Compound	System	Method	Remark	Result
a-InGaO (In:Ga = 3:1)	Ga atom (bonded to 5 O; 3.58 Å from the defect) at interstitial H (charge +1; as a hydroxyl; nearest metals In at 2.4 Å, Ga at 2.6 Å, In at 2.7 Å, In at 2.9 Å and Ga at 3.2 Å)	r2SCAN meta-GGA	such values missed their lab check; a learned potential made the glass	quadrupole coupling C_Q of ⁷¹Ga 11.7 MHz; field-gradient asymmetry η 0.45
Y/Ta-codoped ZrO2 in the antipolar Pbca phase, 3.12 cation% Y and 3.12 cation% Ta	unstressed, disorder represented by a single Zr30YTaO64 quasirandom cell	HSE06 on r2SCAN+rVV10 geometries	not checked against measurements	energy relative to the polar Pca21 phase -7.6 meV per formula unit
amorphous Al2O3 between TiN(001) electrodes with 5.2 more O per nm²	O atom (bonded to 1 Al at 1.81 Å and 2 Ti at 1.88 to 1.97 Å; 3.0 Å from the defect's centre; 1.8 Å into the amorphous Al2O3 from the electrode's outer plane) at interstitial O (2.1 Å into the amorphous Al2O3 from the electrode's outer plane) in a stack	PBEsol ΔSCF on r2SCAN geometries	atoms' shifts narrowly missed their lab check; one small model of the interface; the stack has a lower, rebuilt form; includes a wider rearrangement of the stack; atoms move off their sites; the shift's zero is unsure by a few tenths of an eV	core-level O 1s binding-energy shift (relative to the mean line 3 to 5.5 Å from the metal in the amorphous Al2O3 without the defect) -0.50 eV; initial-state part of the O 1s shift (relative to the mean line 3 to 5.5 Å from the metal in the amorphous Al2O3 without the defect) 0.75 eV; final-state (screening) part of the O 1s shift (relative to the mean line 3 to 5.5 Å from the metal in the amorphous Al2O3 without the defect) -1.25 eV
thermal ALD of Mo3Si on Si-terminated Mo3Si(110) using MoI4, Si2Cl6 and H2 in sequence	doses: 10 Pa for 2 s then 100 Pa for 10 s then 100 Pa for 10 s, with 5 s purges	a mean-field microkinetic model on optB88-vdW//rev-vdW-DF2 (worse than guessing on published processes)	this model missed its lab check; growth from the precursor alone may be false; no growth of Mo3Si; that may be false, as this functional puts deposition too far uphill; not yet steady	net Mo growth per cycle (100 °C) 0.033 atoms/nm²; net Si growth per cycle (100 °C) 0.011 atoms/nm²
AlCl2I adsorbed on CoAl(110) exposing both Al and Co atoms	-	rev-vdW-DF2	this method missed its lab check on binding energies; a pose with a barely broken bond is lower; some starts fell apart, so it may be short-lived	harmonic free energy of adsorption at 10 Pa (200 °C) -1.15 eV; harmonic free energy of adsorption at 10 Pa (300 °C) -0.89 eV; harmonic free energy of adsorption at 10 Pa (400 °C) -0.64 eV
gas-phase dissociative electron attachment e⁻ + GaH2(OSiMe3) → GaH(OSiMe3)⁻ + H	-	B2GP-PLYP-D3(BJ)//ωB97X-D3(BJ)	not checked against measurements	thermochemical threshold energy at 0 K 1.65 eV
interstitial N2 in amorphous InGaZnO_x (In:Ga:Zn = 2:3:1)	site beside a cavity, molecular N2 when q = 0, metal-bonded through only one N, N–Zn bond length 2.23 Å, n-type limit with EF at the CBM, vs. N2 gas	HISS	a learned potential made the glass; not checked against measurements; without dispersion; one site in one model	formation energy (charge 0) 2.15 eV
amorphous mixed oxide of indium, gallium and zinc in the atomic proportions 2:1:1	Zn atom (bonded to 4 O; 2.60 Å from the defect) at an O vacancy holding one H (charge +1; as H on metal; the missing O was bonded to 3 In and 1 Zn; nearest metals In at 1.9 Å, In at 2.5 Å, Zn at 2.6 Å, In at 2.7 Å and In at 3.3 Å)	r2SCAN meta-GGA	such values missed their lab check; a learned potential made the glass; includes a lasting rearrangement of the glass	quadrupole coupling C_Q of ⁶⁷Zn -28.6 MHz; field-gradient asymmetry η 0.74